First-principles data

WC predicts that In3GaP2As2 (space group Cm) (+1.6% biaxial strain in the (010) plane) has a ΔE vs. the undeformed cell of 4.918 meV/atom and an average in-plane stress (tensile positive) of 1.897 GPa.

GGA-PBE gives Cu<sub>2</sub>InAlO<sub>4</sub> (space group Imm2, orthorhombic) ((100) plane strained biaxially by +1%, remaining dimensions unchanged) a ΔE vs. the undeformed cell of 2.695 meV/atom and an average in-plane stress (tensile positive) of 3.802 GPa.

GGA-PBE predicts that Pb<sub>2</sub>SnTiO<sub>6</sub> (space group Pmm2, orthorhombic) (under biaxial strain of -1.6% in the (001) plane) has a ΔE vs. the undeformed cell of 4.029 meV/atom and an average in-plane stress (tensile positive) of -2.742 GPa.

rigid-ion Morse (force field) predicts that Ba<sub>2</sub>SrZr<sub>2</sub>SnO<sub>9</sub> (space group P3m1, trigonal) (under biaxial strain of +1% in the (0001) plane) has a ΔE vs. the undeformed cell of 2.695 meV/atom and an average in-plane stress (tensile positive) of 2.960 GPa.

PET-OMAD-S (machine-learned potential) predicts that ScGeSbTe4 (space group I-4m2) (-1.5% biaxial strain in the (001) plane) has a ΔE vs. the undeformed cell of 5.806 meV/atom and an average in-plane stress (tensile positive) of -2.206 GPa.

GGA-PBEsol predicts that ZnLa2O4 (space group I4/mmm) (+3.38% shear strain between [110] and [001]) has a ΔE vs. the undeformed cell of 2.598 meV/atom and a τ<sub>shear</sub> of 1.894 GPa.

SevenNet-l3i5 (machine-learned potential) predicts that Ni<sub>8</sub>As<sub>6</sub>BiSb (space group Fmm2, orthorhombic) (+1.5% [001] uniaxial strain) has a ΔE vs. the undeformed cell of 0.735 meV/atom and a uniaxial stress (tension positive) of 1.005 GPa.

GGA-PBEsol predicts that MgCd<sub>2</sub>ZnO<sub>4</sub> (space group Cm, monoclinic) (-2.25% [100] uniaxial strain) has a ΔE vs. the undeformed cell of 1.707 meV/atom and a uniaxial stress (tension positive) of -1.674 GPa.

PET-OMat-S (machine-learned potential) predicts that W5Mo (space group Cmmm) (-3% uniaxial strain along [100], other dimensions held) has a ΔE vs. the undeformed cell of 23.27 meV/atom and a uniaxial stress (tension positive) of -15.88 GPa.

GGA-PBEsol gives ordered CdS<sub>0.2</sub>Te<sub>0.8</sub> (space group R3m, rhombohedral) (-0.8% [11-20] uniaxial strain) a ΔE vs. the undeformed cell of 0.320 meV/atom and a uniaxial stress (tension positive) of -0.328 GPa.

MACE-MPA-0 (machine-learned potential) predicts that RuAl<sub>2</sub> (space group I4/mmm, tetragonal) (-1% [100] uniaxial strain) has a ΔE vs. the undeformed cell of 0.905 meV/atom and a uniaxial stress (tension positive) of -2.138 GPa.

MACE-MPA-0+D3(BJ) (machine-learned potential) gives Hf2SiN4 (space group I-42d) (+2.4% biaxial strain in the (001) plane, other dimensions held) a ΔE vs. the undeformed cell of 18.20 meV/atom and an average in-plane stress (tensile positive) of 9.655 GPa.

PBE+D3 predicts that BiSbTe<sub>2</sub> (space group P3m1, trigonal) (under biaxial strain of -2.4% in the (0001) plane) has a ΔE vs. the undeformed cell of 8.946 meV/atom and an average in-plane stress (tensile positive) of -1.796 GPa.

GFN1-xTB (tight binding) predicts that tsumoite (BiTe) (under biaxial strain of -0.8% in the (0001) plane) has a ΔE vs. the undeformed cell of 0.610 meV/atom and an average in-plane stress (tensile positive) of -0.411 GPa.

PET-OMAD-S (machine-learned potential) gives TaWAs2 (space group Pmm2) (-1% uniaxial strain along [001]) a ΔE vs. the undeformed cell of 0.832 meV/atom and a uniaxial stress (tension positive) of -1.657 GPa.

SevenNet-0 (machine-learned potential) predicts that CuCrTe<sub>2</sub> (space group P-4m2, tetragonal) (+1% [100] uniaxial strain) has a ΔE vs. the undeformed cell of 0.304 meV/atom and a uniaxial stress (tension positive) of 0.363 GPa.